a mean-field microkinetic model on optB88-vdW//rev-vdW-DF2 (worse than guessing on published processes) gives Cp2WH2/CH₃CH(CH₃)OH thermal ALD of W on W(110) (doses: 10 Pa for 2 s then 100 Pa for 10 s, with 5 s purges) (remark: this model missed its lab check; the precursor already loosens a ligand as it lands; the model has no sink for the precursor's carbon, so any that stays limits growth; no growth of W, with solid C favoured; that may be false, as this functional puts deposition too far uphill) a net areal density of W atoms added per cycle at 100 °C of 0.00 atoms/nm², a net areal density of W atoms added per cycle at 200 °C of 0.00 atoms/nm², a net areal density of W atoms added per cycle at 300 °C of 0.00 atoms/nm² and a net areal density of W atoms added per cycle at 400 °C of 0.00 atoms/nm².